DFT results

Task: estimate the GGA-PBEsol result for NaLi₂LaBi₂ (P-3m1).
Answer: cell length a 4.791 Å, c 7.622 Å, calculated density 6.508 g cm⁻³ and mean nearest-neighbour distance 2.967 Å

Task: estimate the GGA-PBEsol result for Ru₄IrPdGe₂ (P-4m2) (in the unit cell of Fe₄IrPdGe₂).
Answer: electronic density of states near the Fermi level (within about 0.2 eV) 0.665 states/eV per atom

Task: estimate the BEEF-vdW result for ScPt2Al (Fm-3m).
Answer: electronic density of states near the Fermi level (within about 0.2 eV) 0.461 states/eV per atom and avg. Fermi velocity v_F 7.088 10⁵ m/s

Task: estimate the DFT-LDA result for W₄GaTe₄Se₄ (F-43m).
Answer: electronic density of states near the Fermi level (within about 0.4 eV) 0.609 states/eV per atom

Task: estimate the GGA-PBEsol result for Au2CdGeS4 (Pmn21) (-1.6% biaxial strain in the (100) plane).
Answer: E(ε) − E(0) 2.460 meV atom⁻¹ and half-trace of the in-plane stress tensor (compression negative) -1.082 GPa

Q: What does SCAN+rVV10 give for copper zinc tin sulfide (Cu₂ZnSnS₄) (Pmn2₁)?
A: The theoretical band-gap energy is 0.3 eV.

Q: What does r²SCAN give for Ti₅Cu₄Pt (P4/mmm)?
A: The calculated density is 7.807 g cm⁻³, the mean nearest-neighbour distance is 2.658 Å, the cell length a is 3.081 Å, the c is 15.43 Å and the first-shell ⟨d⟩ at the Cu site is 2.755 Å.

Task: estimate the rev-vdW-DF2 result for BrI (Cmcm) (Cmc2₁ starting structure).
Answer: calculated density 4.667 g cm⁻³, mean nearest-neighbour distance 2.776 Å, c 8.759 Å and shortest I nearest-neighbor distance 2.776 Å
As measured, BrI (Cmc21) has a density of 4.4157 g/cm³ (273 K).